{"formula": "InAl2BAs4", "sg": "R3m", "case": "neutral As-on-Al antisite (site 2 of 2), 32-atom cell", "xc": "HISS", "remark": "doubtful", "net spin moment of the cell [μB]": 0.500, "largest spin moment on one atom [μB]": 0.041}
{"formula": "Ni₄Ti₃HfSi₄", "sg": "P-43m", "case": "neutral nickel antisite on the titanium site, 24-atom supercell", "xc": "mBJ", "remark": "doubtful: the moment doesn't fit the electron count, so bands are partly filled on this k-mesh", "net spin moment of the cell [μB]": 3.392, "largest spin moment on one atom [μB]": 1.100}
{"formula": "Na2GeHfSe4", "sg": "P2/m", "case": "In substituting for Ge, 1 in 4", "xc": "HSE06", "remark": "doubtful", "net spin moment of the cell [μB]": 0.497, "largest spin moment on one atom [μB]": 0.073}
{"formula": "Ge₃Si₃N₈", "sg": "P3", "case": "neutral vacancy on the nitrogen sublattice (site 6 of 8), 28-atom supercell", "xc": "PBEsol", "remark": "doubtful: the moment doesn't fit the electron count, so bands are partly filled on this k-mesh", "net spin moment of the cell [μB]": 0.556, "largest spin moment on one atom [μB]": 0.055}